## Ti2CN (I41/amd), O trapped at a vacancy of N
PBEsol on rescaled r²SCAN geometries results
remark: not checked against measurements; the lowest interstitial has a host atom off its site, which may take a high barrier to reach; in the undisturbed crystal it would dissolve less, bind to vacancies much more strongly and perhaps move faster
log10 of the vacancy concentration per host atom required to trap 50% of the O at 100 °C: -67.4
log10 of the vacancy concentration per host atom required to trap 50% of the O at 400 °C: -37.3
log10 of the vacancy concentration per host atom required to trap 50% of the O at 800 °C: -23.3

## V2N (P-31m), O trapped at a vacancy of V
RPBE on rescaled r²SCAN geometries results
remark: not checked against measurements
log10 of the vacancy concentration per host atom required to trap 50% of the O at 100 °C: -14.8
log10 of the vacancy concentration per host atom required to trap 50% of the O at 400 °C: -8.4
log10 of the vacancy concentration per host atom required to trap 50% of the O at 800 °C: -5.4